Formula, Symmetry, System, Method, Result
La2NiCdSb4, P-4m2, -, DFT-r2SCAN, unit cell dimension a 4.373 Å; length of lattice vector c 10.95 Å
InGa2P3, Pm, "phosphorus-site selenium (site 6 of 6), 1 in 12", DFT-r2SCAN, unit cell dimension a 6.927 Å; length of lattice vector b 3.974 Å; length of lattice vector c 9.785 Å; average nearest-neighbor distance at the 4-coordinate dopant site 2.620 Å; change in average atomic volume 2.017 %
2H beta-gallium(II) selenide, -, "gallium-site palladium, 1 in 16", r²SCAN+D3(BJ), unit cell dimension a 3.777 Å; average nearest-neighbor distance at the 4-coordinate dopant site 2.436 Å; change in average atomic volume -0.438 %
UCo, I2_13, "cobalt-site nickel, 1 in 16", DFT-r2SCAN, unit cell dimension a 6.263 Å; average nearest-neighbor distance at the 11-coordinate dopant site 2.749 Å; change in average atomic volume 0.142 %